Compound	Space group	Method	Intensity reflection coefficient at 450 nm [%]	Intensity reflection coefficient at 550 nm [%]	Intensity reflection coefficient at 633 nm [%]	Intensity reflection coefficient at 650 nm [%]
monoclinic Sr-Mg-Ir compound Sr$_{4}$Mg$_{3}$Ir$_{2}$	C2/m	r2SCAN	43	46	54	55
hexagonal NbP (niobium phosphide)	P$\bar{6}$m2	r2SCAN	45	49	51	52
orthorhombic Y-Pd-Pt-Al compound Y$_{2}$PdPtAl$_{4}$	Amm2	r2SCAN	52	54	58	59
tetragonal LaAu$_{2}$GaGe (lanthanum gold gallium germanide)	P4/nmm	r2SCAN	50	52	51	51
rhombohedral Mn$_{2}$GaC (manganese gallium carbide)	R$\bar{3}$m	r2SCAN	53	59	58	58
trigonal Ca$_{3}$Au$_{2}$As (calcium gold arsenide)	P$\bar{3}$m1	r2SCAN	53	55	49	47
YPd2Au6	C2/m	r2SCAN	49	53	57	58
Ru3Ir	Pmm2	r2SCAN	73	70	67	66